Calculated properties

At the HSE06 on r²SCAN geometries level, Ni on Ga's site at the threading edge (a-type) dislocation in GaN (P63mc) (Burgers vector 1/3⟨11-20⟩, line along [0001], glide plane (1-100), core structure: 5/7 ring, one defect per 10.4 Å of line) (remark: the same calculation in r2SCAN missed its lab check in Si) shows a dislocation binding energy for a Fermi level 1.6 eV above the valence band maximum, positive if attractive of 2.12 eV and a dislocation binding energy for a Fermi level 2.8 eV above the valence band maximum, positive if attractive of 0.90 eV.

At the r2SCAN meta-GGA level, the complex of an interstitial O atom and a substitutional S_Cu defect in Cu (Fm-3m, cubic) (108-site supercell, 2.64 Å apart, sharing no host neighbours, O beside 5 Cu) shows a change in relaxation volume upon pair formation of 1.9 Å³, a maximum host-atom displacement of 0.29 Å, a Bader charge on O of -1.11 e, a d$_{min}$(O-Cu) of 1.90 Å, a Bader charge on S of -0.70 e and a d$_{min}$(S-Cu) of 2.25 Å.

At the r²SCAN+rVV10 level, an inhibitor layer of hexanethiol (bound by HexSH → C6H13S* + H*, opening a bond of the surface) on a-Si$_3$N$_4$ with 4.3 NH$_2$/nm² and 4.3 NH/nm² (1.16 nm² cell) (remark: this method missed its lab check on layers' densities and losses; one patch of a glass that a learned potential made; sensitive to the site; the slab has a lower form; this layer may not form) shows a mean reaction energy of the molecules added between 0 and 0.9 per nm² of -1.61 eV, a mean reaction energy of the molecules added between 0.9 and 1.7 per nm² of -1.16 eV, a mean reaction energy of the molecules added between 1.7 and 2.6 per nm² of -0.67 eV and a mean reaction energy of the molecules added between 2.6 and 3.4 per nm² of -0.02 eV.

At the LAK + Landauer transport level, the (20-23)[1-210] symmetric tilt grain boundary in hcp Hf (remark: the same calculation in r2SCAN missed its lab check) shows a RA of 2.18 fΩ m², a mean electron reflectance of 53.4 % and a Landauer conductance divided by cross-sectional area of 0.2452 ×10¹⁵ S/m².

At the PBE0-D3(BJ)//ωB97X-D3(BJ) level, the gas-phase dissociative ionization e⁻ + FeCp(SiH3)(CO) → FeCp(SiH3)⁺ (rearranged) + CO + 2 e⁻ (remark: not checked against measurements) shows an E$_{th}$ (thermochemical, 0 K) of 8.26 eV.

According to rev-vdW-DF2, MoNCl on β-Mo$_2$N(001) with both Mo and N atoms in the terminating layer has a minimum Mo-Mo bond length between adsorbate and surface of 2.66 Å, a nearest-neighbour Cl_ads–Mo_surf distance of 2.56 Å, a nearest-neighbour N_ads–Mo_surf distance of 1.98 Å, a Mo–Cl bond length in the adsorbate of 2.44 Å and a Mo–N bond length in the adsorbate of 1.78 Å.

According to RPA@PBEsol//r²SCAN+rVV10, SiCl$_4$ adsorbed on H-terminated diamond(111) (one H per surface C) (coverage 1.14 per nm², intact) (remark: not checked against measurements) has an adsorption energy, defined as E(adsorbate/surface) − E(surface) − E(free adsorbate) of -0.25 eV.

At the transition-state theory on ωB97M-V//r²SCAN+rVV10 level, the reaction [C2H3O2]* + Ru(tmm)(CO)3 → [C2H3O2]Ru(tmm)(CO)2* + CO (Ru(tmm)(CO)3 = tricarbonyl(trimethylenemethane)ruthenium) at a full inhibitor layer of acetic acid (bound by AcOH + OH* → C2H3O2* + H2O; 3.9 per nm²), less one molecule per cell, on a-Ta$_2$O$_5$ (4.7 OH/nm²) (1.27 nm² cell, gas at 10 Pa) (remark: not checked against measurements; from a constrained structure, not a true saddle; one patch of a glass that a learned potential made; the slab has a lower form; with estimated vibrations) shows a log10(net TOF / s⁻¹) at 150 °C, without competing reactions of -9.5, a log10(net TOF / s⁻¹) at 250 °C, without competing reactions of -7.7 and a log10(net TOF / s⁻¹) at 350 °C, without competing reactions of -6.6.

According to r²SCAN+rVV10, polar Pca2₁ ZrO$_2$ with cation-site fractions of 6.25% Si and 6.25% Ce (stress-free, one quasi-random Zr28Si2Ce2O64 cell, single domain, axis 1 the long one and 3 along the polarization as counted from fluorite) (remark: not checked against measurements) has an elastic constant C$_{44}$ of 73 GPa, an elastic constant C$_{55}$ of 64 GPa and an elastic constant C$_{66}$ of 96 GPa.

At the HSEsol level, Y on Ge's site in rutile GeO2 (P42/mnm) (in its lowest form at each charge) (remark: the supercell may bias an open shell's anisotropy; not checked against measurements) shows a slope of the defect formation energy versus biaxial strain in the (001) plane (tensile positive) for charge state 0 of -266 meV/% and a strain derivative of the defect formation energy under uniaxial tension along [100], charge state 0 of -69 meV/%.

According to HSE06 ΔSCF on r²SCAN geometries, a native N interstitial next to substitutional Si on the Al site in wurtzite AlN (P6$_3$mc, hexagonal) (charge 0, atom: Si with 4 N at 1.65 to 1.77 Å, part of the defect) (remark: such values missed their lab check; the frozen core may make Si's shifts 10 to 20% too large) has a Si 2p core-level binding energy shift relative to substitutional Si on the Al site in charge state +1 of -1.22 eV.

At the r²SCAN+rVV10 level, a wurtzite-type GaN(0001) capacitor with N-terminated TiN(111) electrodes at zero bias (8 cation planes thick, rock-salt TiN strained to fit the film, abrupt single-domain model) (remark: the same calculation in HSE06 missed its lab check; the electrode is strained by up to 6.6%; an electrode reconstructed; sensitive to the k-mesh; in GaN, electron barriers came out too high and hole barriers too low) shows an electron barrier height for polarization directed away from the interface of 1.08 eV, an electron Schottky barrier height with polarization pointing toward the interface of 0.98 eV, a φ$_{Bp}$ at the interface where P points from the electrode into the film of 1.25 eV and a hole SBH at the interface on the head side of the polarization vector of 1.36 eV.

At the HSE06 at r²SCAN's lattice level, an interstitial F atom in diamond cubic Si (charge +1, C2 symmetry, local vibrational mode: the only one, an asymmetric Si-F-Si stretch) shows a vibrational wavenumber in the harmonic approximation using a cell with 64 sites and a single k point of 620 cm-1.

At the PBE0-D3(BJ) on r²SCAN+rVV10 geometries level, the reaction Hf-O + H2O → Hf-OH + H-O of one molecule with one Hf-O bond in amorphous Hf2Si2O5N2 (at one 2.11 Å bond picked as typical, with the attacked Hf bonded to 4 O and 2 N, and the leaving O to 1 Si and 2 Hf at angles of 97° and 100° to the bond) (remark: a learned potential made the glass; the attacked bond doesn't fully break) shows a calculated E$_g$(Γ) of the product cell of 5.13 eV.

At the HSE06 on r²SCAN geometries level, an O atom (bonded to 1 In, 2 Ga and 1 Zn at 1.81 to 2.63 Å) in amorphous InGaZnO4 of low density (5.24 g/cm³) (defect-free, quenched sample 1) (remark: such values missed their lab check; a learned potential made the glass; the sign means little, as η is near 1) shows a ¹⁷O QCC (C_Q) of -3.07 MHz.

At the PBE0-D3(BJ)//ωB97X-D3(BJ) level, the gas-phase dissociative ionization e⁻ + SiPhF2 → SiPhF⁺ + F + 2 e⁻ (remark: not checked against measurements) shows an E$_{th}$ (thermochemical, 0 K) of 13.24 eV.

At the ωB97X-D3(BJ) level, gaseous GeH2Br2 (name: dibromogermane) shows a Ge Hirshfeld charge of 0.33 e, a partial charge per H atom (Hirshfeld) of -0.03 e and a partial charge per Br atom (Hirshfeld) of -0.13 e.

According to r²SCAN+rVV10, a rutile cell of 16 TiO$_2$ formula units with 2 Ti replaced with Al and 1 O atom removed (lowest arrangement found, (101) film clamped to the lattice of IrO2, space group Cm, the ideal rutile cell's axes) (remark: this method missed its lab check; the rutile cell can't hold a distortion that may lower it; functionals give different space groups; for one orientation of the dopants; the cell is polar, so this may be a frozen ferroelectric's response; r2SCAN+rVV10 missed a lab check of how strain shifts anatase's soft mode; undoped rutile TiO2 comes out much too soft) has a frequency of the soft mode polarized along a of 85 cm-1, a polar soft-mode frequency ω$_{SM}$ along b of 85 cm-1, a soft-mode frequency (E ∥ c) of 43 cm-1, a relative weight of the soft mode in the phonon part of the permittivity (E ∥ a) of 0.43, a soft-mode share of the b-axis lattice permittivity of 0.36 and a fraction of the c-axis ionic permittivity due to the soft mode of 0.75.

At the PBE0-D3(BJ)//ωB97X-D3(BJ) level, the gas-phase dissociative ionization e⁻ + FeO → Fe + O⁺ + 2 e⁻ (remark: not checked against measurements) shows an E$_{th}$ (thermochemical, 0 K) of 17.96 eV.

At the r²SCAN+rVV10 level, nickel-doped ZrO$_2$ in the polar Pca2_1 phase, Ni on 3.12% of cation sites with compensating V_O on 1.56% of O sites (stress-free, one quasi-random Zr31NiO63 cell) shows a direction-averaged clamped-strain static permittivity of 24.5, a static dielectric constant for E ∥ a (long axis), clamped cell of 21.0, an ε$_{22}$^S (static) of 26.0 and a low-frequency dielectric constant along [001], the polar axis, at constant strain of 26.6.

According to LAK + Landauer transport, the Σ49 (853)[-111] symmetric tilt grain boundary in fcc Ir (remark: the same calculation in r2SCAN missed its lab check) has a RA of 0.736 fΩ m², a mean electron reflectance of 59.1 % and a Landauer conductance divided by cross-sectional area of 0.8041 ×10¹⁵ S/m².

At the transition-state theory on rev-vdW-DF2//r²SCAN+rVV10 level, MoCl5 adsorbed on a full inhibitor layer of (dimethylamino)trimethylsilane (bound by SiMe3(NMe2) + H* → SiC3H9* + C2H7N; 2.7 per nm²), less one molecule per cell, on a-Al$_2$O$_3$ (7.2 OH/nm²) (1.11 nm² cell) (remark: not checked against measurements; one patch of a glass that a learned potential made; the slab has a lower form; with estimated vibrations) shows an Arrhenius E$_{des}$ for intact molecular desorption at 400 °C of 1.23 eV, a log10 of the rate constant for non-dissociative desorption in s⁻¹ at 250 °C of 5.2, a log10 of the rate constant for non-dissociative desorption in s⁻¹ at 400 °C of 7.9 and a log10 of the rate constant for non-dissociative desorption in s⁻¹ at 550 °C of 9.6.

At the LAK level, Hf$_4$Al$_3$ (P6/mmm, hexagonal) (r2SCAN structure) shows a G/A (ballistic) across (0001) of 0.455 ×10¹⁵ S/m², a G/A (ballistic) across (10-10) of 0.203 ×10¹⁵ S/m², a G/A (ballistic) across (11-20) of 0.208 ×10¹⁵ S/m² and a G/A (ballistic) across (10-11) of 0.357 ×10¹⁵ S/m².

At the HSE06 ΔSCF on r²SCAN+rVV10 geometries level, a C atom (bonded to 2 H, C and Al; one of 3 alike) of gaseous triethylaluminium (AlEt3) (isolated molecule) (remark: its lab check passed, but lacked some of these elements) shows a C 1s binding energy (referenced to the vacuum level, calibrated to one measured line) of 289.39 eV and a ΔBE(C 1s) vs. gas-phase CH$_4$ (reference C bonded to 4 H) of -1.45 eV.

According to PBEsol + harmonic transition-state theory on rescaled r²SCAN geometries and vibrations, migration of the S interstitial in CuAl$_2$ (I4/mcm, tetragonal) (in the fastest direction, along [001], under 1 bar of S2, as if the solution stayed dilute and no compound formed) (remark: not checked against measurements) has a log₁₀[Φ/(atoms m⁻¹ s⁻¹)] at 400 °C of 12.2 and a log₁₀[Φ/(atoms m⁻¹ s⁻¹)] at 800 °C of 14.3.

According to r2SCAN meta-GGA, the intrinsic stacking fault on (111) in SiC (F-43m) (under 3% compressive strain along the plane's normal, counting the work against that constant stress) (remark: not checked against measurements) has a fault energy per unit area of 45.7 mJ/m².

At the ωB97M-V/C-PCM//B3LYP-D4 level, the aqueous cleavage of the Si-H bond of Si(SiH3)3-H (a cluster model of silicon) by F⁻ with NH4⁺ (3 further explicit waters, etchant at 1 mol/L, its parts already together, associative path) (remark: this method missed its lab check) shows a ΔG‡(25 °C, largest rise from reactants or any earlier minimum) of 104.6 kJ/mol and a log10(k$_{Eyring}$/s⁻¹) per bond at 25 °C with 1 mol/L pre-associated etchant of -5.5.

According to r²SCAN+rVV10, a freestanding Hf$_{0.5}$Zr$_{0.5}$O$_2$ membrane with (100) faces and 6 cation layers, derived from the centrosymmetric Pbcn polymorph (indexed on a 4.9 × 5.7 × 5.2 Å cell, Hf and Zr in alternate planes, with 2 H2O taken up on each face per 30 Å² cell) (remark: not checked against measurements) has an excess energy over the bulk monoclinic (P21/c) polymorph and free H$_2$O molecules at 0 K of 125.7 meV per cation and a relative energy of the parent bulk polymorph, referenced to bulk monoclinic P21/c of 131.9 meV per cation.

At the LAK on r²SCAN geometries level, an O atom (bonded to 3 Ga; 2.94 Å from the defect) at an O vacancy holding one H (charge -1; as H on metal; the missing O was bonded to 3 Ga; nearest metals Ga at 1.5 Å, Ga at 1.7 Å, Ga at 2.2 Å, Ga at 2.9 Å and Ga at 3.4 Å) in amorphous Ga2O3 (remark: such values missed their lab check; a learned potential made the glass; metals trap two of the electrons, and in HSE06 such forms are almost never as stable as charge +1; includes a lasting rearrangement of the glass) shows a ¹⁷O QCC (C_Q) of 5.22 MHz.

According to one-shot HSE06 on r²SCAN+rVV10 orbitals and geometries, an unsupported (100) nanosheet of 4 cation layers taken from cubic rock-salt MgO (Fm-3m) (bare) (remark: this method missed its lab check; the k-mesh can miss a band edge) has a bulk-referenced ionization potential (average of the two surfaces) of 6.24 eV.

According to DFT-LDA, wurtzite-type AlN with lanthanum on 25% of the cation sites, segregated to every second (0001) plane (stress-free, Al36La12N48 cell) has a stiffened longitudinal acoustic velocity along c of 7.78 km s⁻¹.

At the DFT (PBEsol) level, anatase TiO2 with 1 Ce for Ti in 8 formula units (stress-free, space group Cm, the ideal anatase cell's axes a ≤ b) (remark: the same calculation in PBEsol on the r2SCAN+rVV10 structure missed its lab check; functionals give different space groups) shows an optical dielectric constant ε$_{opt}$ (E ∥ a) of 6.78, an electronic dielectric constant ε$_∞$ along b of 6.49 and a c-axis electronic dielectric constant of 6.10.